Calculated properties

With G0W0 from r²SCAN, before the exciton, we obtain for ZnP2O6 (P1) a calculated G0W0 band gap without excitonic effects of 8.83 eV.

Calculations on Sn3La5C (P6_3/mcm) with DFT (r2SCAN) yield a max. atomic moment of 0.08 μB, a saturation magnetisation μ_0M_s of 0.04 T, a Fermi-level spin polarization magnitude of 50 % and an E(lowest non-FM order) − E(FM) of 7 meV per magnetic atom.